Task: estimate the r2SCAN on HSE06 geometries result for the complex formed by an O monovacancy and a Zn dopant on an Al site in corundum (aluminum(III) oxide) (charge 0, spin 1/2, about C1 symmetry, nucleus: Al with 5 O at 1.80 to 1.96 Å, 3.33 Å from the atom with the most spin).
Answer: e²qQ/h of ²⁷Al 4.69 MHz and atomic spin population (Voronoi partitioning) 0.101 electrons

Q: What does PBEsol on HSE06 geometries give for the complex formed by a Hf dopant on an Al site and a B dopant on an Al site in wurtzite aluminium nitride (charge 0, spin 1/2, about C1 symmetry, nucleus: Al with 4 N at 1.85 to 1.90 Å, 3.26 Å from the atom with the most spin)?
A: The e²qQ/h of ²⁷Al is 2.32 MHz and the atomic spin population (Voronoi partitioning) is 0.014 electrons.